Computed values

- the reaction W((CH3)3CN)2(N(CH3)2)2* → W((CH3)3CN)(N(CH3)2)2* + (CH3)3CN* on Si-terminated tetragonal WSi2(112): r²SCAN+rVV10//rev-vdW-DF2 (remark: this method puts whole depositions too far uphill) surface reaction energy ΔE, each adsorbate in its own cell -1.24 eV
- ZB indium monophosphide, In_P, charge 0, spin 1, about C3v symmetry, nucleus: In with 4 P at 2.55 to 2.56 Å, 6.48 Å from the atom with the most spin, mean of 6 alike: HSE06 (remark: the isotropic part lacks core polarization) indium-115 isotropic HFC constant 26.5 MHz, ¹¹⁵In dipolar hyperfine coupling T (A∥ = A_iso + 2T) 3.72 MHz
- SiO2-covered Si(001), O atom (bonded to 1 P at 1.64 Å and 1 Si at 1.64 Å with an angle of 152°; bonded to the added P; 0.7 Å into the Si from the interface) at a Si dangling bond (backed by two Si and one O) with P in place of the Si (charge 0; 1.1 Å into the Si from the interface) in a stack: HSE06 ΔSCF (remark: atoms' shifts narrowly missed their lab check; one small model of the interface; includes this model's interface dipole) O 1s XPS peak shift toward higher binding energy from the average position inside the amorphous SiO2 before the defect is introduced -1.28 eV
- H2 on the hfac-covered Rh(211) surface (2.2 hfac nm⁻²), 1.78 nm² cell, hfac: hexafluoroacetylacetonate: optB88-vdW//rev-vdW-DF2 (remark: the same calculation in rev-vdW-DF2 missed its lab check on clean surfaces; it may split as it lands; the search may have missed a lower arrangement of the layer) binding energy to the surface (negative if bound) -0.24 eV
- six-coordinate site of α-AlF3(01-12), ligand transfer F* + AlCl2(CH3) → Cl* + AlFCl(CH3), which hands Cl to a top Al atom (originally bonded to 6 F), 1.92 nm² cell: r²SCAN+rVV10 bond length of the newly formed Cl–Al bond in the product state 2.14 angstrom
- clean (110)-oriented molybdenum surface, one impact of a neutral 50 eV Ar atom, incident at 75° from the normal, on a line that passes 1.83 Å from Mo at the top and 1.43 Å from Mo at the top, slab at 0 K, depths below the host's highest atom, negative above it: r²SCAN molecular dynamics (remark: one trajectory, not a mean) net potential-energy increase ΔEp after 153.8 fs 0.78 eV, net potential-energy increase ΔEp after 199 fs 0.38 eV
- N out-diffusion at the Si/Ti-terminated (131) face of C54-type TiSi2, axes a < b < c, 1.4 N atoms/nm², from its most stable site up to 2.15 Å deep to that on the surface: RPBE + harmonic transition-state theory on rescaled rev-vdW-DF2 geometries and vibrations (remark: not checked against measurements; almost no barrier, so only a formal rate) lg(k/s⁻¹) at 200 °C 13.0, lg(k/s⁻¹) at 300 °C 13.1, lg(k/s⁻¹) at 400 °C 13.1
- AbbA CbbC-stacked GaSe-type In2SeTe bilayer, upper layer Te-In-In-Se and lower layer Se-In-In-Te from the bottom, sites lettered from the bottom, anions in capitals: rev-vdW-DF2 with spin-orbit coupling (remark: not checked against measurements) valence band edge Ev at the zone centre relative to the vacuum above the top surface -5.477 eV, proportion of the valence-band-edge state localised in layer 1 from the bottom 50 %, proportion of the valence-band-edge state localised in layer 2 from the bottom 50 %, Γ-valley conduction band edge Ec relative to the vacuum level on the upper side -4.918 eV, contribution of layer 1 from the bottom to the conduction band minimum 50 %, contribution of layer 2 from the bottom to the conduction band minimum 50 %
- amorphous Ga-Zn oxide (Ga:Zn = 2:1), Zn atom (bonded to 4 O; 3.85 Å from the defect) at an O vacancy with one H 3.0 Å away (charge -1; as H on metal; the missing O was bonded to 2 Ga and 2 Zn; the metals nearest to the vacant site are Ga at 1.1 Å, Ga at 1.7 Å, Zn at 2.5 Å, Ga at 3.2 Å and Zn at 3.4 Å): r2SCAN (remark: not checked against measurements; a learned potential made the glass; metals trap two of the electrons; includes a lasting rearrangement of the glass; without the cell's charged background, about 0.2 eV higher per unit of positive charge; with the core hole its sign may differ) initial-state Zn 1s core-level shift (CLS) from the mean Zn binding energy in the defect-free film 0.01 eV, initial-state contribution to the Zn 1s binding energy shift, referenced to the same atom with no defect present 0.10 eV
- the gas-phase reaction HfF4 + NH3 → HfF3(NH2) + HF: PBE0-D3(BJ) (remark: not checked against measurements) entropy of reaction, ΔS_rxn (T = 298 K, P = 1 bar) 21 J/(mol K)
- gaseous SeO, name: selenium monoxide: binary-encounter-Bethe (BEB) theory on G0W0 levels//ωB97X-D3(BJ) (remark: not checked against measurements) Maxwellian electron-impact ionization rate coefficient at Te = 2 eV 1.3e-16 m³/s, Maxwellian electron-impact ionization rate coefficient at Te = 3 eV 1.1e-15 m³/s, Maxwellian electron-impact ionization rate coefficient at Te = 5 eV 7.1e-15 m³/s, Maxwellian electron-impact ionization rate coefficient at Te = 10 eV 3.7e-14 m³/s
- gas-phase dissociative ionization e⁻ + PtHMe(cod) → PtH(cod) + CH3⁺ + 2 e⁻, cod: 1,5-cyclooctadiene: PBE0-D3(BJ)//ωB97X-D3(BJ) (remark: not checked against measurements) thermochemical threshold Eth(0 K) 13.03 eV
- Ni2Al3 (P-3m1), N migration by the interstitial mechanism, at the highest saddle for diffusion in three dimensions, N next to 2 Ni and 4 Al: r2SCAN (remark: rough, from a coarse k-mesh) trace of the relaxation volume tensor 11.4 Å^3
- Q³ α-cristobalite SiO2(101) surface (4.9 SiOH nm⁻²), band of the O-H stretch of OH bonded to Hf (the lower in wavenumber of 2 such; one mode per cell) at the reacting site before the step O-HfCl(OH)2* + H2O → O-Hf(OH)3* + HCl (earlier: HfCl4 binds at O-H and loses Cl as HCl, then H2O replaces the grafted group's Cl with OH, releasing HCl (twice)), 1.6 nm² cell: PBEsol (remark: such values missed their lab check in r2SCAN+rVV10) harm. freq. 3701 1/cm
- H2SO4-facilitated splitting of the Si–N linkage of SiF3-NHSiH3 (a molecular model of silicon nitride) by water in aqueous media, 3 further explicit waters, etchant at 1 mol/L, its parts already together, associative path: PBE0-D3(BJ)/SMD//B3LYP-D4 (remark: this method missed its lab check) Gibbs free energy of TS4 (Si–O cleavage and H transfer) relative to the separated reactants at 25 °C 17.2 kJ mol⁻¹, G_rel of the 4th intermediate (adduct, 25 °C, separated reactants as reference) -12.5 kJ mol⁻¹
- wurtzite gallium mononitride (P6_3mc, No. 186), (Be_Ga + B_Ga) complex, charge 0, spin 1/2, about Cs symmetry, nucleus: N with 1 B at 1.60 Å and 2 Ga at 2.01 Å, with the most spin: r²SCAN on HSE06 geometries (remark: in a test radical the isotropic part was over 25% off the all-electron value) ¹⁴N isotropic hyperfine coupling constant 56.9 MHz, ¹⁴N anisotropic hyperfine constant b (A∥ = a + 2b) 37.0 MHz
- diamond cubic Si (Fd-3m), Zn on Si's site next to interstitial Cr, net spin 3 μB at charge +1 and 4 μB at charge 0: HSE06 (remark: such values missed their lab check) 0 K emission peak width (FWHM) for capture of a CBM electron by the +1 charge state 0.09 eV, spectral width of the emission at T = 0 K (h⁺ capture, initial q = 0) 0.11 eV
- clean m-HfO2(-111), surface Hf atom (bonded to 6 O, and to N of the adsorbate; 1.3 Å below the adsorbate-free surface's top heavy atom; one of 2 alike) beside reacted benzotriazole (split into C6H4N3 (on Hf) and H (on O)), coverage 0.76 per nm²: PBEsol ΔSCF on r²SCAN+rVV10 geometries (remark: its lab check passed, but had no case like this; its calibration, in a metal, may not carry over; other products may be lower; less sure for a transition metal in a compound) EB(Hf 4f7/2) (adsorbate-free surface E_vac = 0, calibrated to one experimental line) 21.16 eV
- gallium zinc oxide (amorphous, 1 Ga per 1 Zn), O atom (bonded to 3 Ga and 1 Zn; to 2 Ga and 1 Zn without the defect; 2.54 Å from the defect) at an O vacancy with one H 2.8 Å away (charge -1; as H on metal; the missing O was bonded to 2 Ga and 1 Zn; the metals nearest to the vacant site are Ga at 1.5 Å, Zn at 1.9 Å, Ga at 2.1 Å, Zn at 3.3 Å and Ga at 3.4 Å): r2SCAN (remark: not checked against measurements; a learned potential made the glass; metals trap two of the electrons; without the cell's charged background, about 0.2 eV higher per unit of positive charge; with the core hole its sign may differ) initial-state O 1s core-level shift (CLS) from the mean O binding energy in the defect-free film -0.18 eV, initial-state contribution to the O 1s binding energy shift, referenced to the same atom with no defect present -0.73 eV
- N vacancy near the Si3N4/Al0.25Ga0.75N interface, polar faces of Al0.25Ga0.75N, 1.2 Å into the amorphous Si3N4 from interface 1, the metal face, (0001), of Al0.25Ga0.75N against Si3N4: HSE06 (remark: one site in one model; this method missed its lab check) ε(+3/+1) − E_VBM, Al0.25Ga0.75N 1.03 eV, ε(+1/0) − E_VBM, Al0.25Ga0.75N 2.93 eV, ε(0/-1) − E_VBM, Al0.25Ga0.75N 3.15 eV
- solid Ti2(C8H14NO2)2(OiPr)6 (C8H14NO2 has SMILES COCCN=C(C)C=C(C)[O-]), molecular crystal, space group P-1, 1 formula unit per primitive cell, hypothetical packing copied from the Zr analogue: r²SCAN-D4//rev-vdW-DF2 (remark: the same calculation in rev-vdW-DF2 missed its lab check on differences between like compounds; melting and decomposition are ignored; this method overstates metal-organics' vapor pressures, on average over tenfold; a very soft mode may overstate the entropy and pressure) log10 of the vapor pressure in Pa at 0 °C 0.1, log10 of the vapor pressure in Pa at 25 °C 2.0, log10 of the vapor pressure in Pa at 50 °C 3.6, log10 of the vapor pressure in Pa at 100 °C 6.2, sublimation temperature at 1 Torr vapor pressure 300 K
- rutile TiO2 (P42/mnm), Mn on Ti's site, charge 0, spin 3/2, about D2h symmetry, nucleus: Mn with 6 O at 1.90 to 1.93 Å, part of the defect and with the most spin: PBEsol on HSE06 geometries (remark: transition-metal guests' couplings missed their lab check; the orbital term is left out, and may be large) ⁵⁵Mn isotropic hyperfine coupling constant -118 MHz, ⁵⁵Mn anisotropic hyperfine coupling b (A∥ = a + 2b) 2.43 MHz
- surface obtained by adding 7.1 O atoms per nm² to bare W(110), recoil ejection of W from the surface, kick along the outward normal to the W atom, which has 10 W-W and 2 W-O bonds to the surface and lies 1.15 Å below the highest atom, 0.85 nm² cell at 0 K, one trajectory after a recoil of 14.09 eV: r²SCAN molecular dynamics net potential-energy increase ΔEp after 140.06 fs 10.99 eV, net potential-energy increase ΔEp after 182.01 fs 11.85 eV, net potential-energy increase ΔEp after 232.31 fs 11.78 eV, net potential-energy increase ΔEp after 286.3 fs 11.61 eV
- the reaction Al(C2H5)3* → Al(C2H5)2* + C2H5* on Al/Sc-terminated Al3Sc(111) precovered with 5.2 I per nm², 1.16 nm² cell: r²SCAN+rVV10//rev-vdW-DF2 (remark: the same calculation in rev-vdW-DF2 missed its lab check on clean surfaces' barriers; the saddle has no imaginary mode on a rigid slab; any barrier to entering the layer is left out) energy of the activated complex relative to the reactant in the gas phase -0.31 eV